DFT results

HSE06 ΔSCF on r2SCAN+rVV10 geometries predicts that an N atom (in C16H42N4Zr; bonded to H, 2 C and Zr; donating an H bond to O) of reacted Zr(NEt2)4 (turned into C16H42N4Zr (with H2 from the slab, on O)) on OH-terminated α-cristobalite SiO$_{2}$(101) bearing 4.9 single Si–OH groups per square nanometer (coverage 0.61 per nm²) (remark: not checked against measurements; other products may be lower) has a core-level N 1s binding-energy shift (relative to N bonded to 2 C and Zr in gaseous Zr(NEt2)4) of 2.59 eV.